Computed values

[r2SCAN+rVV10] SiH2(NMe2)2 adsorbed on Si(111), with one H on each top Si atom, molecular adsorption, coverage 0.87 nm⁻²: surface deformation energy = 0.01 eV, adsorbate distortion energy = 0.03 eV, interaction energy of the deformed adsorbate and surface = -0.43 eV, nonlocal vdW term of the adsorption energy = -0.35 eV
[binary-encounter-Bethe (BEB) theory on G0W0 levels//ωB97X-D3(BJ)] gaseous GaMeF2, name: difluoro(methyl)gallium (remark: not checked against measurements): Maxwellian electron-impact ionization rate coefficient at T_e = 2 eV = 4.5e-17 m³/s, Maxwellian electron-impact ionization rate coefficient at T_e = 3 eV = 6.1e-16 m³/s, Maxwellian electron-impact ionization rate coefficient at T_e = 5 eV = 5.9e-15 m³/s, Maxwellian electron-impact ionization rate coefficient at T_e = 10 eV = 4e-14 m³/s
[r2SCAN+rVV10] α-cristobalite SiO2(101) surface with 4.9 OCH3 groups per nm², etch step (*O)3Si(OCH3) + HF(g) → (*O)2SiF(OCH3) + *OH (HF breaking the Si-O back bond), 1.63 nm² slab model (remark: charges from the smooth valence density): Bader charge of the reacting Si atom at the transition state = 3.24 e, Bader charge of the reacting O atom at the transition state = -1.56 e, Bader charge of the reacting F atom at the transition state = -0.81 e, Bader charge of the reacting H atom at the transition state = 0.70 e
[HSE06 on r2SCAN geometries] amorphous InGaZnO4 of low density (5.53 g/cm³), O atom (neighbours Ga at 1.85 Å (which has 5 O), In at 2.10 Å (4 O), In at 2.11 Å (5 O); 2.75 Å from the defect) at an O vacancy holding one H (charge 0; as H on metal; the missing O was bonded to 2 In and 1 Ga; nearest metals In at 1.7 Å, In at 2.1 Å, Ga at 2.9 Å, Zn at 3.0 Å and Ga at 3.1 Å) (remark: a learned potential made the glass; it may ionize in a larger cell; this form is never the stable one in HSE06): s-projected atomic spin population (PAW sphere) = 0.006 electrons, n_p↑ − n_p↓ within the atomic PAW sphere = 0.054 electrons
[transition-state theory with Eckart tunneling on PW6B95-D3(BJ)//ωB97X-D3(BJ)] gas-phase abstraction Rh(EtCp)(CO)2 + H → Rh(cyclo[C(CH2CH2)CHCHCHCH])(CO)2 + H2 (remark: not checked against measurements): log10 rate constant (cm3 molecule-1 s-1, 100 °C, high-P limit) = -15.2, log10 rate constant (cm3 molecule-1 s-1, 200 °C, high-P limit) = -14.3, log10 rate constant (cm3 molecule-1 s-1, 300 °C, high-P limit) = -13.7, log10 rate constant (cm3 molecule-1 s-1, 400 °C, high-P limit) = -13.2
[HSE06 on r2SCAN+rVV10 geometries] P21/c HfO2 with 3.12% of the cations replaced by Si and 3.12% by Sn, fully relaxed, single Hf30SiSnO64 SQS (remark: not checked against measurements): highest occupied state relative to that of the ferroelectric Pca2_1 phase (anion alignment) = 0.08 eV, CBM relative to the polar Pca21 phase's CBM, anion-aligned = -0.11 eV
[r2SCAN on HSE06 geometries] ZB gallium arsenide, interstitial Fe (Fe_i), charge +2, spin 2, about C3v symmetry, nucleus: Ga with 4 As at 2.43 to 2.52 Å and 1 Fe at 3.00 Å, 3.0 Å from the atom with the most spin, mean of 3 alike (remark: the isotropic part lacks core polarization; in a test radical the isotropic part was over 25% off the all-electron value): A_iso(⁶⁹Ga) = 4.74 MHz, ⁶⁹Ga anisotropic hyperfine parameter b (A∥ = a + 2b) = 0.20 MHz
[LC-ωPBE-D3(BJ)/SMD//B3LYP-D4] Si(NH2)2F-N(SiH3)2 + HO2⁻ (O-O intact) in aqueous solution, Si-N bond cleavage (silicon nitride cluster model), plus 3 explicit H2O, etchant conc. 1 M, proceeding associatively (remark: this method missed its lab check; probably overstates the barrier, as another protonated group would leave first; ωB97M-V's Si-N barriers are far below those from measured etch rates): ΔG‡(25 °C, largest rise from reactants or any earlier minimum) = 79.2 kJ mol⁻¹, log10 k (Eyring, per bond, k in s⁻¹, 25 °C, 1 M etchant) = -1.1
[harmonic transition-state theory on optB88-vdW//rev-vdW-DF2] reaction Ti(C6H6)2* → Ti(cyclo[CCHCHCHCHCH])(C6H6)* + H* on Si-terminated C54-TiSi2(111) precovered with 1.7 C6H6 per nm², lateral cell area: 1.82 nm² (remark: the same calculation in rev-vdW-DF2 missed its lab check on clean surfaces' barriers; the barrier may be too low, as DFT didn't follow the whole path; any barrier to entering the layer is left out; may be too fast, as any rise to the separated fragments isn't counted): log10 of the reactive sticking coefficient at 300 °C, neglecting site blocking by the layer = 0.0
[r2SCAN+rVV10] (La, Na) co-doped Ruddlesden-Popper Sr4Ti3O10 (2 La and 2 Na on Sr sites per 2 formula units), lowest arrangement found, stress-free, space group Pc, the ideal Ruddlesden-Popper cell's axes a ≤ b (remark: not checked against measurements; the Ruddlesden-Popper cell can't hold tilts that may lower it; its symmetry isn't settled; includes local shifts around the defects): average polar shift of Ti in the a direction = 0.000 Å, average polar displacement of Ti along b = 0.000 Å, mean Ti polar displacement along the c axis = 0.034 Å
[r²SCAN] Al3Sc (space group Pm-3m), free-standing 2.15 nm diameter [111] nanowire, 151 atoms per repeat, as Al113Sc38, 300 K, current along the wire (remark: not checked against measurements; the k-mesh may miscount a channel): ballistic conductance at E − E_F = -0.2 eV = 9.52 G₀, ballistic conductance at E − E_F = -0.1 eV = 8.07 G₀, ballistic conductance at E − E_F = +0.1 eV = 8.12 G₀, ballistic conductance at E − E_F = +0.2 eV = 7.97 G₀
[HSE] silicon carbodiimide nitride (space group Aea2), Bi dopant on a Si site (Bi_Si) (remark: this method missed its lab check on levels): zero-phonon line for electron capture in charge state 0 = 4.42 eV, Franck–Condon shift for electron capture at charge 0 = 0.69 eV, mean phonon energy of the q → q − 1 electron-capture transition with q = 0 = 95 meV, classical energy barrier to non-radiative electron capture by the defect in charge state 0 = 5.05 eV, peak emission energy E_em for electron capture at charge 0 (if radiative) = 3.73 eV, spectral width of the emission at T = 300 K (e⁻ capture, initial q = 0) = 0.62 eV